Calculated properties

formula; method; remark; result
57.8SnO2–11.1In2O3–20WO3–11.1ZnO glass (mol%); r2SCAN+rVV10; "a learned potential made the glass; this method failed its lab check; its conductivities tend to be low"; "κAF at 100 K 0.384 W/mK; κAF at 150 K 0.501 W/mK; κAF at 200 K 0.580 W/mK; κAF at 250 K 0.636 W/mK; κAF at 400 K 0.725 W/mK; κAF at 500 K 0.753 W/mK"
C64Si22N14 glass (2.626 g/cc); r2SCAN+rVV10; "a learned potential made the glass; this method failed its lab check; its conductivities tend to be low"; "κAF at 100 K 0.463 W/mK; κAF at 150 K 0.776 W/mK; κAF at 200 K 1.03 W/mK; κAF at 250 K 1.23 W/mK; κAF at 400 K 1.59 W/mK; κAF at 500 K 1.72 W/mK"
61ZnO–39SnO2 glass (mol%); r2SCAN+rVV10; "a learned potential made the glass; this method failed its lab check; its conductivities tend to be low"; κAF at 600 K 0.915 W/mK
Sb37Ge23Te40 glass; r2SCAN+rVV10; "a learned potential made the glass; this method failed its lab check; its conductivities tend to be low"; "κAF at 100 K 0.151 W/mK; κAF at 150 K 0.157 W/mK; κAF at 200 K 0.159 W/mK; κAF at 250 K 0.160 W/mK; κAF at 400 K 0.162 W/mK; κAF at 500 K 0.162 W/mK"
40.7ZrO2–29.4HfO2–13Nb2O5–16.9SrO glass (mol%); r2SCAN+rVV10; "a learned potential made the glass; this method failed its lab check; its conductivities tend to be low"; "κAF at 100 K 0.410 W/mK; κAF at 150 K 0.563 W/mK; κAF at 200 K 0.674 W/mK; κAF at 250 K 0.753 W/mK; κAF at 400 K 0.881 W/mK; κAF at 500 K 0.920 W/mK"
85.7SiO2–14.3Al2O3 glass (mol%); r2SCAN+rVV10; "a learned potential made the glass; this method failed its lab check; its conductivities tend to be low"; "κAF at 100 K 0.448 W/mK; κAF at 150 K 0.628 W/mK; κAF at 200 K 0.755 W/mK; κAF at 250 K 0.848 W/mK; κAF at 400 K 1.02 W/mK; κAF at 500 K 1.08 W/mK"
La0.54Hf0.24Al0.22O0.679N0.627 glass; r2SCAN+rVV10; "a learned potential made the glass; this method failed its lab check; its conductivities tend to be low"; "κAF at 100 K 0.384 W/mK; κAF at 150 K 0.513 W/mK; κAF at 200 K 0.606 W/mK; κAF at 250 K 0.671 W/mK; κAF at 400 K 0.772 W/mK; κAF at 500 K 0.803 W/mK"
Ge25In16Sb11Se48 glass; r2SCAN+rVV10; "a learned potential made the glass; this method failed its lab check; its conductivities tend to be low"; "κAF at 100 K 0.175 W/mK; κAF at 150 K 0.188 W/mK; κAF at 200 K 0.193 W/mK; κAF at 250 K 0.196 W/mK; κAF at 400 K 0.199 W/mK; κAF at 500 K 0.199 W/mK"
43.1HfO2–19.8Al2O3–37.1SiO2 glass (mol%); r2SCAN+rVV10; "a learned potential made the glass; this method failed its lab check; its conductivities tend to be low"; κAF at 600 K 0.905 W/mK
Si0.58Al0.33Sr0.09O1.122N0.415 glass; r2SCAN+rVV10; "a learned potential made the glass; this method failed its lab check; its conductivities tend to be low"; κAF at 600 K 1.27 W/mK
As36S33Se31 glass; r2SCAN+rVV10; "a learned potential made the glass; this method failed its lab check; its conductivities tend to be low"; "κAF at 100 K 0.138 W/mK; κAF at 150 K 0.147 W/mK; κAF at 200 K 0.151 W/mK; κAF at 250 K 0.154 W/mK; κAF at 400 K 0.156 W/mK; κAF at 500 K 0.157 W/mK"
62TiO2–38PbO glass (mol%); r2SCAN+rVV10; "a learned potential made the glass; this method failed its lab check; its conductivities tend to be low"; "κAF at 100 K 0.322 W/mK; κAF at 150 K 0.455 W/mK; κAF at 200 K 0.552 W/mK; κAF at 250 K 0.621 W/mK; κAF at 400 K 0.733 W/mK; κAF at 500 K 0.767 W/mK"
In10Ge5S85 glass; r2SCAN+rVV10; "a learned potential made the glass; this method failed its lab check; its conductivities tend to be low"; κAF at 600 K 0.173 W/mK
76Ta2O5–24Bi2O3 glass (mol%); r2SCAN+rVV10; "a learned potential made the glass; this method failed its lab check; its conductivities tend to be low"; "κAF at 100 K 0.316 W/mK; κAF at 150 K 0.422 W/mK; κAF at 200 K 0.499 W/mK; κAF at 250 K 0.556 W/mK; κAF at 400 K 0.653 W/mK; κAF at 500 K 0.685 W/mK"
53.9ZnO–33.7GeO2–12.4Ga2O3 glass (mol%); r2SCAN+rVV10; "a learned potential made the glass; this method failed its lab check; its conductivities tend to be low"; κAF at 600 K 0.808 W/mK
Sb22Ge20Se43S15 glass; r2SCAN+rVV10; "a learned potential made the glass; this method failed its lab check; its conductivities tend to be low"; "κAF at 100 K 0.145 W/mK; κAF at 150 K 0.155 W/mK; κAF at 200 K 0.159 W/mK; κAF at 250 K 0.161 W/mK; κAF at 400 K 0.163 W/mK; κAF at 500 K 0.164 W/mK"
33.3La2O3–66.7TiO2 glass (mol%); r2SCAN+rVV10; "a learned potential made the glass; this method failed its lab check; its conductivities tend to be low"; κAF at 600 K 0.929 W/mK
Si55H37N8 glass (2.264 g/cc); r2SCAN+rVV10; "a learned potential made the glass; this method failed its lab check; its conductivities tend to be low"; κAF at 600 K 0.673 W/mK
amorphous Si46N34C20 at 2.736 g/cm³; r2SCAN+rVV10; "a learned potential made the glass; the glass is under strong stress; this method failed its lab check; its conductivities tend to be low"; κAF at 600 K 1.66 W/mK
amorphous Zn53Sn30Si17 oxide; r2SCAN+rVV10; "a learned potential made the glass; this method failed its lab check; its conductivities tend to be low"; κAF at 600 K 0.823 W/mK
69.9ZnO–7.5In2O3–14GeO2–8.6SiO2 glass (mol%); r2SCAN+rVV10; "a learned potential made the glass; this method failed its lab check; its conductivities tend to be low"; "κAF at 100 K 0.443 W/mK; κAF at 150 K 0.562 W/mK; κAF at 200 K 0.638 W/mK; κAF at 250 K 0.688 W/mK; κAF at 400 K 0.764 W/mK; κAF at 500 K 0.787 W/mK"
B48N44H8 glass (2.924 g/cc); r2SCAN+rVV10; "a learned potential made the glass; this method failed its lab check; its conductivities tend to be low"; κAF at 600 K 3.07 W/mK
Hf0.73Al0.27O1.427N0.292 glass; r2SCAN+rVV10; "a learned potential made the glass; this method failed its lab check; its conductivities tend to be low"; κAF at 600 K 1.02 W/mK
Al0.51Si0.49O0.819N0.618 glass; r2SCAN+rVV10; "a learned potential made the glass; this method failed its lab check; its conductivities tend to be low"; "κAF at 100 K 0.503 W/mK; κAF at 150 K 0.790 W/mK; κAF at 200 K 1.01 W/mK; κAF at 250 K 1.17 W/mK; κAF at 400 K 1.45 W/mK; κAF at 500 K 1.55 W/mK"